{"formula": "AgHfMg4", "sg": "P4/mmm, #123", "xc": "hybrid DFT (HSE06)", "density of states within about 0.2 eV of the Fermi energy [states/eV per atom]": 0.485}
{"formula": "LaRu2SiAs", "sg": "I4mm", "xc": "optB88-vdW", "average volume per atom [Å3/atom]": 18.6}
{"formula": "Ga2GeSe", "sg": "I-42d, #122", "case": "at 4 GPa", "xc": "DFT (r2SCAN)", "average volume per atom [Å3/atom]": 22.4}
{"formula": "LaLiS2", "sg": "I4_1/amd, #141", "case": "with the lattice vectors of LiYS2", "xc": "hybrid DFT (HSE06)", "average distance from each atom to its closest neighbor [Å]": 2.705, "average distance from the La site to its 6 nearest neighbors [Å]": 2.756}
{"formula": "In2GaBP4", "sg": "Amm2, #38", "xc": "DFT (r2SCAN)", "average volume per atom [Å3/atom]": 20.4}
{"formula": "ZnNiIrBa", "sg": "R3m, #160", "xc": "DFT (PBEsol)", "resistivity ρ at 300 K [micro-ohm cm]": 34.5}
{"formula": "ordered In0.5Ga0.5Sb", "sg": "P-4m2, #115", "case": "strained +1.8% in shear between [110] and [001]", "xc": "SOGGA", "lowest zone-center optical phonon frequency (negative if imaginary) [1/cm]": 32.05}
{"formula": "brownmillerite-type In2Sr2O5", "case": "uniaxially strained by +2% along [001]", "xc": "DFT (r2SCAN)", "remark": "without LO-TO splitting", "top zone-centre optical mode [1/cm]": 670}